amorphous SiO$_{2}$ surface bearing 4.1 OH groups per nm², reaction O-H* + Hf(NMe2)4 → O-Hf(NMe2)3* + HNMe2 (Hf(NMe2)4 = tetrakis(dimethylamido)hafnium) at a full inhibitor layer of methanesulfonic acid (bound by MeSO3H + OH* → CH3SO3* + H2O; 3.4 per nm²), less one molecule per cell,, 1.45 nm² cell, gas at 10 Pa / transition-state theory on HSE06-D3(BJ)//r²SCAN+rVV10 (remark: not checked against measurements; an unconfirmed saddle; one patch of a glass that a learned potential made; the slab has a lower form; with estimated vibrations) / log10(r$_{net}$ / s⁻¹) per site at 150 °C, competing reactions neglected: 1.4 / log10(r$_{net}$ / s⁻¹) per site at 250 °C, competing reactions neglected: 0.0 / log10(r$_{net}$ / s⁻¹) per site at 350 °C, competing reactions neglected: -0.9